Simulation summary

N on P's site in RuP3 (space group P-1) (site 2i at 0.16 0.78 0.34, in the growth that favours it most) was studied in r²SCAN with HSE06 band edges, where its formation energy E_f of the defect with charge 0 for a Fermi level at the top of the valence band equals 2.08 eV, its formation energy E_f of the defect with charge -1 for a Fermi level at the top of the valence band equals 3.49 eV and its formation energy E_f of the defect with charge -2 for a Fermi level at the top of the valence band equals 5.62 eV.

A carbon-on-silicon antisite in 10H-SiC (space group P3m1) (Wyckoff 1c, x = 2/3, y = 1/3, z = 0.9, under growth conditions that most favour this defect) was studied in r²SCAN with HSE06 band edges, where its formation energy E_f of the defect with charge 0 for a Fermi level at the top of the valence band equals 3.35 eV.